Computed values

compound	symmetry	case	method	remark	result
hydroxyl-terminated bixbyite In2O3(111) with 3.4 bridging OH groups per square nanometer	-	Si atom (in C3H9Si; bonded to 3 C, and to O of the surface) of the adsorbed product of the step O-H* + SiMe3(NMe2) → O-SiMe3* + HNMe2, θ = 0.56 nm⁻²	r2SCAN on r2SCAN+rVV10 geometries	the product may have lower forms	Bader effective charge of silicon in the ground state 2.91 e; Si Bader charge (core-hole state, incl. hole charge) 2.29 e; extra electrons in the adsorbate's Bader volumes with the core hole relative to the ground state (overestimate of charge transfer) 0.27
amorphous phase of In-Ga-Zn-O with 1:3:2 cation stoichiometry	-	O atom (of a hydroxyl; neighbours Zn at 1.91 Å (which has 5 O), In at 2.10 Å (5 O); H at 0.981 Å; 0.98 Å from the defect) at interstitial H (charge -1; as a hydroxyl; nearest metals Zn at 2.4 Å, In at 2.7 Å, Ga at 2.7 Å, Zn at 2.7 Å and In at 2.8 Å)	HSE06 ΔSCF on r2SCAN geometries	a learned potential made the glass; metals trap two of the electrons, and in HSE06 such forms are almost never as stable as charge +1; includes a lasting rearrangement of the glass; without the cell's charged background, about 0.2 eV higher per unit of positive charge	O 1s core-level shift (CLS) from the mean O binding energy in the pristine film 0.04 eV
amorphous phase of In-Ga-Zn-O with 2:1:2 cation stoichiometry	-	O atom (bonded to 1 In, 1 Ga and 2 Zn; 3.20 Å from the defect) at interstitial H (charge +1; as a hydroxyl; nearest metals Zn at 2.5 Å, Zn at 2.6 Å, In at 2.8 Å, Zn at 2.9 Å and Zn at 3.0 Å)	r²SCAN	such values missed their lab check; a learned potential made the glass	NQCC C_Q for ¹⁷O 1.46 MHz; EFG asymmetry parameter η 0.68
otherwise H-covered Si(001)-(2×1) with SB steps (rebonded)	-	reaction Ge2H6(g) → GeH3* + GeH3* (dissociative adsorption) at the two atoms of the upper terrace's last dimer (bare Si and bare Si), 4.73 nm² surface cell	r2SCAN+rVV10	-	distance between Ge and Si at the transition state, the shorter of two bonds the reaction forms 2.76 Å; TS bond distance Ge-Si, longer of the two bonds formed in the reaction 3.06 Å; transition-state interatomic distance of the Ge–Ge bond broken in the reaction 2.56 Å; lower bound on the size of the imaginary frequency along the reaction coordinate at the TS 192 cm^-1
amorphous phase of In-Ga-Zn-O with 3:1:1 cation stoichiometry	-	O atom (bonded to 1 In and 3 Zn at 1.92 to 2.22 Å), defect-free, melt-quenched sample 2	HSE06 on r2SCAN geometries	such values missed their lab check; a learned potential made the glass	NQCC C_Q for ¹⁷O 1.45 MHz
CH3NH2* → CH3* + NH2* over the Si-terminated (011) facet of IrSi (b < a < c)	-	-	r2SCAN+rVV10//rev-vdW-DF2	the same calculation in rev-vdW-DF2 missed its lab check	intrinsic activation energy of the surface step, from the adsorbed reactant 1.99 eV; transition-state energy referenced to the vapor-phase reactant 0.17 eV
gas-phase dissociative ionization e⁻ + IrCp(thf) → Ir(thf)⁺ (rearranged) + Cp + 2 e⁻	-	thf: tetrahydrofuran	r2SCAN-D4//ωB97X-D3(BJ)	not checked against measurements; a ground state's spin is unsure	thermodynamic energy threshold E_thr at 0 K 8.38 eV
aqueous cleavage of the Ga-O bond of Ga(OH)2(H2O)-OGa(OH)2(H2O) (a cluster model of Ga2O3) by oxalic acid	-	microsolvated by 3 extra waters, 1 mol/L etchant, metal binds the entering ligand first	r2SCAN-D4/SMD//B3LYP-D4	this method missed its lab check; includes the metal's uptake of water; the metal may hold too few waters; forms with a further bridge, which can be much lower, were left out	reactant-complex free energy at 25 °C, referenced to the free reactants -18.8 kJ mol⁻¹; Gibbs energy of activation Δ‡G for TS1 measured from the isolated reactants (formation of the Ga-O bond, 25 °C) -5.3 kJ mol⁻¹; Gibbs free energy of the first intermediate (bond intact, new non-water ligand on the metal) relative to the separated reactants at 25 °C -38.3 kJ mol⁻¹; Gibbs free energy of the second intermediate (bond intact, new non-water ligand on the metal) relative to the separated reactants at 25 °C -85.7 kJ mol⁻¹; Gibbs free energy of TS3 (Ga-O bond cleavage and H transfer) relative to the separated reactants at 25 °C -31.2 kJ mol⁻¹; G(product complex) − G(separated reactants) at 25 °C -65.5 kJ mol⁻¹
gas-phase dissociative ionization e⁻ + ZrCpBr3 → ZrCpBr2⁺ + Br + 2 e⁻	-	-	B2GP-PLYP-D3(BJ)//ωB97X-D3(BJ)	not checked against measurements	thermodynamic energy threshold E_thr at 0 K 10.96 eV
orthorhombic Ni2Si (dinickel silicide)	Pnma, No. 62	freestanding 0.18 nm (010) film, 1 atom thick, at 300 K, current in the [100] direction	r²SCAN	not checked against measurements; magnetic here, unlike the bulk, perhaps spuriously	ballistic conductance per unit width at E − E_F = -0.2 eV 3.13 G₀/nm; ballistic conductance per unit width at E − E_F = -0.1 eV 2.86 G₀/nm; ballistic conductance per unit width at E − E_F = +0.1 eV 2.80 G₀/nm; ballistic conductance per unit width at E − E_F = +0.2 eV 2.80 G₀/nm
amorphous HfO2 on monolayer MoS2	-	O atom (bonded to 1 H at 0.98 Å and 2 Hf at 2.11 to 2.12 Å; bonded to the added H; 6.4 Å into the amorphous HfO2 from the interface) at interstitial H (charge +1; 5.9 Å into the amorphous HfO2 from the interface) in a stack	PBEsol ΔSCF on HSE06+D3(BJ) geometries	atoms' shifts narrowly missed their lab check; one small model of the interface	ΔE_B(O 1s) relative to the same atom in the defect-free system 1.97 eV; contribution of initial-state effects to the oxygen 1s XPS shift compared with the same atom without the defect 1.24 eV; final-state component of the O 1s CLS vs. the same atom in the defect-free cell 0.73 eV
CO/ZrSi2(021) adlayer (Si-terminated substrate, axes c < a < b)	-	surface cell area 0.92 nm²	RPBE//rev-vdW-DF2	not checked against measurements	average adsorption energy per adsorbate at a coverage of 1.1 nm⁻² (negative if bound) -0.70 eV; average adsorption energy per adsorbate at a coverage of 4.4 nm⁻² (negative if bound) -0.68 eV; average adsorption energy per adsorbate at a coverage of 6.6 nm⁻² (negative if bound) -0.66 eV; average adsorption energy per adsorbate at a coverage of 8.7 nm⁻² (negative if bound) -0.46 eV; average adsorption energy per adsorbate at a coverage of 10.9 nm⁻² (negative if bound) -0.28 eV